DD-r²SCANH with spin-orbit coupling run on CsBaBi [F-43m] finished: calculated energy gap = 1.04 eV
r2SCAN run on rhombohedral Al₃Sn₂F₁₇ [R3̄m] finished: mean atomic volume = 13.2 Å3/atom
r²SCAN+rVV10 run on orthorhombic GaSn₃As₅ [P222] finished: enthalpy of formation = -0.14 eV/atom
r²SCAN+U+rVV10 run on NaFeO(SeO3) [Pbca] finished: net spin moment = 0.00 μ_B/atom
r2SCAN run on Ga2O3 [I4/m] finished: calculated density = 4.47 g/cm^3, E_compound − E_competing phases = 172 meV per atom, atomisation energy per atom = 4.75 eV/atom [lab value: Ga2O3 (C2/m): cohesive energy = 4.94 eV per atom (heats of formation); Ga2O3 (α, R-3c): density = 6.44 g/cm³ (X-ray density)]
r²SCAN+rVV10 run on monoclinic NiSnSb₂S₆ [P2₁] finished: largest local moment = 1.38 μ_B, saturation magnetisation μ_0M_s = 0.00 T, energy change from FM to the most stable non-FM ordering = -21 meV per magnetic atom
r²SCAN+rVV10 run on trigonal In₅BiSe [P321] finished: net spin moment = 0.00 μ_B/atom
r2SCAN run on tetragonal Mn₂Pd₂ZnAl [P4/mmm] finished: net spin moment = 1.41 μ_B/atom
r2SCAN run on hexagonal Ti₂Mn₂GaC₃ [P6₃/mmc] finished: mean atomic volume = 10.8 Å3/atom
r2SCAN run on cubic Zn₂SiO₄ [Fd3̄m] finished: incompressibility = 211 GPa
r²SCAN+U+rVV10 run on triclinic CuMnVI₆ [P1̄] finished: calculated density = 5.05 g/cm^3
r2SCAN run on orthorhombic Fe₂Rh [Cmmm] finished: largest local moment = 3.28 μ_B, saturation magnetisation μ_0M_s = 2.12 T, absolute DOS spin polarization at EF = 20 %, energy change from FM to the most stable non-FM ordering = 120 meV per magnetic atom